Computed values

We ran MACE-MPA-0 (machine-learned potential) on V12GaCoRh2 intermetallic [Fm-3, no. 202] and found that its shear modulus (Hill average) is 72.08 GPa, its Young's modulus (Hill average) is 189.2 GPa, its highest zone-centre vibration of the computed cell is 185.9 cm⁻¹, its energy of mixing from V6GaRh and V6CoRh in the Pm-3 structure is -0.270 meV/atom, its Poisson's ratio (Hill average) is 0.312 and its longitudinal speed of sound in a polycrystal is 5.955 km/s.

We ran GGA-PBEsol on Ca2PdPt5Al4 intermetallic [Cmmm, no. 65] and found that its shear modulus (Hill average) is 75.44 GPa, its Young's modulus (Hill average) is 192.4 GPa, its highest zone-centre vibration of the computed cell is 427.9 cm⁻¹, its energy of mixing from CaPt3Al2 and CaPd3Al2 in the P6/mmm structure is -3.610 meV/atom, its Poisson's ratio (Hill average) is 0.275 and its longitudinal speed of sound in a polycrystal is 4.910 km/s.

We ran MACE-MPA-0 (machine-learned potential) on NbFe3Ga2 intermetallic [P-3m1, no. 164] and found that its shear modulus (Hill average) is 63.69 GPa, its Young's modulus (Hill average) is 170.1 GPa, its elastic constant C11 is 309.7 GPa, its elastic constant C12 is 122.9 GPa, its elastic constant C13 is 91.93 GPa and its elastic constant C33 is 314.3 GPa.

We ran SevenNet-0 (machine-learned potential) on the lanthanum yttrium iridium oxide LaY5Ir2O14 [C2/m, no. 12] and found that its shear modulus (Hill average) is 63.71 GPa, its Young's modulus (Hill average) is 166.0 GPa, its highest zone-centre vibration of the computed cell is 643.5 cm⁻¹, its Poisson's ratio (Hill average) is 0.303, its longitudinal speed of sound in a polycrystal is 5.791 km/s and its transverse speed of sound in a polycrystal is 3.079 km/s.

When Hf1 La2 Pt4 Sc2 Zr1 [C222, no. 21] is calculated with PET-OMat-S (machine-learned potential), the shear modulus (Hill average) is 23.30 GPa, the Young's modulus (Hill average) is 64.94 GPa, the highest zone-centre vibration of the computed cell is 261.3 cm⁻¹, the energy of mixing from LaScHfPt2 and LaScZrPt2 in the I-4m2 structure is -0.352 meV/atom, the Poisson's ratio (Hill average) is 0.394 and the longitudinal speed of sound in a polycrystal is 3.634 km/s.

When Bi2 F2 O1 S1 [Pmc21, no. 26] is calculated with SevenNet-0+D3(BJ) (machine-learned potential), the shear modulus (Hill average) is 17.22 GPa, the Young's modulus (Hill average) is 45.21 GPa, the Poisson's ratio (Hill average) is 0.312, the longitudinal speed of sound in a polycrystal is 2.767 km/s, the transverse speed of sound in a polycrystal is 1.445 km/s and the elastic Debye temperature is 187.5 K.

When the indium gallium sulfide InGaS2 [C2/c, no. 15] is calculated with WC, the shear modulus (Hill average) is 11.85 GPa, the Young's modulus (Hill average) is 30.68 GPa, the Poisson's ratio (Hill average) is 0.295, the longitudinal speed of sound in a polycrystal is 3.015 km/s and the transverse speed of sound in a polycrystal is 1.626 km/s.

We ran SG4 on Ba4 Ge1 I2 Te1 [P2/m, no. 10] and found that its shear modulus (Hill average) is 11.75 GPa, its Young's modulus (Hill average) is 29.61 GPa, its Poisson's ratio (Hill average) is 0.260, its longitudinal speed of sound in a polycrystal is 2.712 km/s, its transverse speed of sound in a polycrystal is 1.544 km/s and its elastic Debye temperature is 146.7 K.

When Al4 As1 In1 P4 [R3m, no. 160] is calculated with PET-OMAD-S+D3(BJ) (machine-learned potential), the shear modulus (Hill average) is 37.10 GPa, the Young's modulus (Hill average) is 96.42 GPa, the elastic constant C11 is 137.6 GPa, the elastic constant C12 is 55.65 GPa, the elastic constant C13 is 46.56 GPa and the elastic constant C33 is 148.9 GPa.

When Hf2 Pt4 S16 Ti1 Zr1 [C2/m, no. 12] is calculated with PET-OMat-S+D3(BJ) (machine-learned potential), the shear modulus (Hill average) is 25.21 GPa, the Young's modulus (Hill average) is 63.38 GPa, the highest zone-centre vibration of the computed cell is 352.2 cm⁻¹ and the Poisson's ratio (Hill average) is 0.257.

We ran MACE-MPA-0+D3(BJ) (machine-learned potential) on Al2 C3 In1 N3 Si3 [P31m, no. 157] and found that its shear modulus (Hill average) is 114.4 GPa, its Young's modulus (Hill average) is 286.3 GPa, its highest zone-centre vibration of the computed cell is 747.9 cm⁻¹, its energy of mixing from AlSiCN and InSiCN in the P3m1 structure is -11.89 meV/atom, its Poisson's ratio (Hill average) is 0.251 and its Vickers hardness (empirical estimate) is 17.27 GPa.

We ran r2SCAN meta-GGA on Au1 Cs2 Cu1 Se1 Te1 [P1, no. 1] and found that its shear modulus (Hill average) is 5.28 GPa, its Young's modulus (Hill average) is 14.08 GPa, its Poisson's ratio (Hill average) is 0.333, its longitudinal speed of sound in a polycrystal is 2.068 km/s, its transverse speed of sound in a polycrystal is 1.036 km/s and its elastic Debye temperature is 100.1 K.

When the copper indium gallium telluride Cu2InGa3Te8 [F222, no. 22] is calculated with MACE-MPA-0 (machine-learned potential), the shear modulus (Hill average) is 11.95 GPa, the Young's modulus (Hill average) is 31.15 GPa, the highest zone-centre vibration of the computed cell is 188.1 cm⁻¹, the energy of mixing from CuGa2Te4 and CuIn2Te4 in the P-42m structure is 3.552 meV/atom, the Poisson's ratio (Hill average) is 0.304 and the longitudinal speed of sound in a polycrystal is 2.755 km/s.

When the rubidium nickel antimonide Rb2NiSb2 [Cmcm, no. 63] is calculated with SevenNet-0 (machine-learned potential), the shear modulus (Hill average) is 9.00 GPa, the Young's modulus (Hill average) is 23.66 GPa, the Poisson's ratio (Hill average) is 0.315, the longitudinal speed of sound in a polycrystal is 2.660 km/s, the transverse speed of sound in a polycrystal is 1.382 km/s and the elastic Debye temperature is 143.0 K.

When Mg2Pd5Al intermetallic [Pbam, no. 55] is calculated with EAM (force field) (remark: doubtful: it relaxed to a cell whose proportions differ from the given one's by over 8%), the shear modulus (Hill average) is 30.65 GPa, the Young's modulus (Hill average) is 84.92 GPa, the Poisson's ratio (Hill average) is 0.385, the longitudinal speed of sound in a polycrystal is 4.609 km/s, the transverse speed of sound in a polycrystal is 1.990 km/s and the elastic Debye temperature is 264.0 K.

When MgZn2NiO4 [Cmmm] is calculated with HSE06 hybrid DFT, the shear modulus (Hill average) is 96.99 GPa, the Young's modulus (Hill average) is 248.4 GPa, the largest spin moment on one atom is 1.744 μB, the energy of mixing from Mg3NiO4 and Zn3NiO4 in the Cmmm structure is 0.683 meV/atom, the Poisson's ratio (Hill average) is 0.280 and the longitudinal speed of sound in a polycrystal is 7.230 km/s.

We ran SevenNet-l3i5 (machine-learned potential) on Zr5Zn intermetallic [P4/mmm, no. 123] and found that its shear modulus (Hill average) is 22.92 GPa, its Young's modulus (Hill average) is 63.37 GPa, its elastic constant C11 is 117.2 GPa, its elastic constant C12 is 77.60 GPa, its elastic constant C13 is 82.10 GPa and its elastic constant C33 is 94.79 GPa.

When the rubidium magnesium iron hydride Rb2MgFeH6 [P-3m1, no. 164] is calculated with GGA-PBEsol, the shear modulus (Hill average) is 13.47 GPa, the Young's modulus (Hill average) is 33.48 GPa, the elastic constant C11 is 37.43 GPa, the elastic constant C12 is 13.10 GPa and the elastic constant C13 is -1.72 GPa.

We ran PET-OMAD-S (machine-learned potential) on SrSiVBiO8 [P3] (remark: doubtful: the cell is unstable against strain in DFT) and found that its shear modulus (Hill average) is 27.24 GPa, its Young's modulus (Hill average) is 68.49 GPa, its Poisson's ratio (Hill average) is 0.257, its longitudinal speed of sound in a polycrystal is 3.973 km/s, its transverse speed of sound in a polycrystal is 2.271 km/s and its elastic Debye temperature is 317.9 K.

When InGa3 intermetallic [I4/mmm, no. 139] is calculated with PET-OMat-S (machine-learned potential), the shear modulus (Hill average) is 5.61 GPa, the Young's modulus (Hill average) is 16.15 GPa, the elastic constant C11 is 64.14 GPa, the elastic constant C12 is 56.89 GPa, the elastic constant C13 is 25.31 GPa and the elastic constant C33 is 60.80 GPa.

We ran SevenNet-l3i5+D3(BJ) (machine-learned potential) on the tin platinum sulfide Sn2PtS6 [C2/m, no. 12] and found that its shear modulus (Hill average) is 23.22 GPa, its Young's modulus (Hill average) is 58.42 GPa and its Poisson's ratio (Hill average) is 0.258.

We ran PET-OMat-S (machine-learned potential) on Bi3 S1 Sb2 [C2/m, no. 12] and found that its shear modulus (Hill average) is 13.61 GPa, its Young's modulus (Hill average) is 37.85 GPa, its Poisson's ratio (Hill average) is 0.390, its longitudinal speed of sound in a polycrystal is 3.036 km/s, its transverse speed of sound in a polycrystal is 1.289 km/s and its elastic Debye temperature is 138.9 K.

We ran rev-vdW-DF2 on S7 Si4 Te1 [P1, no. 1] and found that its shear modulus (Hill average) is 6.86 GPa, its Young's modulus (Hill average) is 17.88 GPa and its Poisson's ratio (Hill average) is 0.304.

We ran GGA-PBEsol on Ga1 N1 O1 Zn1 [Pmc21, no. 26] and found that its shear modulus (Hill average) is 68.15 GPa, its Young's modulus (Hill average) is 179.2 GPa, its Poisson's ratio (Hill average) is 0.315, its longitudinal speed of sound in a polycrystal is 6.549 km/s, its transverse speed of sound in a polycrystal is 3.404 km/s and its elastic Debye temperature is 500.2 K.

We ran EAM (force field) on AgCu [R-3m] and found that its shear modulus (Hill average) is 32.05 GPa, its Young's modulus (Hill average) is 87.70 GPa, its elastic constant C11 is 160.1 GPa, its elastic constant C12 is 85.87 GPa, its elastic constant C13 is 80.52 GPa and its elastic constant C33 is 186.8 GPa.

When Au6Zn8Ga intermetallic [R-3, no. 148] is calculated with PET-OMAD-S (machine-learned potential), the shear modulus (Hill average) is 27.69 GPa, the Young's modulus (Hill average) is 76.56 GPa, the elastic constant C11 is 143.4 GPa, the elastic constant C12 is 89.66 GPa, the elastic constant C13 is 83.06 GPa and the elastic constant C33 is 182.7 GPa.

We ran PET-OMat-S (machine-learned potential) on the strontium calcium molybdenum oxide SrCaMo2O8 [I-4, no. 82] and found that its shear modulus (Hill average) is 30.61 GPa, its Young's modulus (Hill average) is 79.79 GPa, its highest zone-centre vibration of the computed cell is 817.3 cm⁻¹, its energy of mixing from SrMoO4 and CaMoO4 in the I41/a structure is 7.150 meV/atom, its Poisson's ratio (Hill average) is 0.303 and its longitudinal speed of sound in a polycrystal is 5.003 km/s.

We ran DFT-LDA on As1 Ge1 Sb1 Zn1 [I212121, no. 24] and found that its shear modulus (Hill average) is 34.06 GPa, its Young's modulus (Hill average) is 87.27 GPa, its highest zone-centre vibration of the computed cell is 255.3 cm⁻¹, its Poisson's ratio (Hill average) is 0.281, its longitudinal speed of sound in a polycrystal is 4.469 km/s and its transverse speed of sound in a polycrystal is 2.465 km/s.

We ran HSE06 hybrid DFT on As2 Ba3 Be3 H3 P1 [R3, no. 146] and found that its shear modulus (Hill average) is 45.00 GPa, its Young's modulus (Hill average) is 107.6 GPa, its energy of mixing from BaBePH and BaBeAsH in the P3m1 structure is -0.118 meV/atom, its Poisson's ratio (Hill average) is 0.196, its longitudinal speed of sound in a polycrystal is 4.967 km/s and its transverse speed of sound in a polycrystal is 3.055 km/s.

When the hafnium titanium nitride Hf2TiN2 [C2/m, no. 12] is calculated with SevenNet-0 (machine-learned potential), the shear modulus (Hill average) is 79.84 GPa, the Young's modulus (Hill average) is 211.4 GPa, the Poisson's ratio (Hill average) is 0.324, the longitudinal speed of sound in a polycrystal is 5.312 km/s, the transverse speed of sound in a polycrystal is 2.711 km/s and the elastic Debye temperature is 382.3 K.

When HfFe5 intermetallic [F-43m, no. 216] is calculated with PET-OMat-S (machine-learned potential), the shear modulus (Hill average) is 69.04 GPa, the Young's modulus (Hill average) is 181.0 GPa, the elastic constant C11 is 240.2 GPa, the elastic constant C12 is 119.3 GPa, the elastic constant C44 is 75.48 GPa and the Poisson's ratio (Hill average) is 0.311.

When the cobalt nitride Co8N [Fm-3m, no. 225] is calculated with MACE-MPA-0 (machine-learned potential), the shear modulus (Hill average) is 98.72 GPa, the Young's modulus (Hill average) is 251.4 GPa, the elastic constant C11 is 285.2 GPa, the elastic constant C12 is 135.0 GPa, the elastic constant C44 is 118.6 GPa and the Poisson's ratio (Hill average) is 0.274.